Simulation summary

formula	symmetry	theory	result
Mg2Pt9Y	R-3m, #166	r2SCAN	resistivity times mean free path along worst axis 22.1 ×10⁻¹⁶ Ω m²
Cl6OSZr	P21/c, #14	r2SCAN+rVV10	hole mass (along a) 3.3 m_e; hole mass (normal to the ab plane) 10 m_e; hole mass (along b) 31 m_e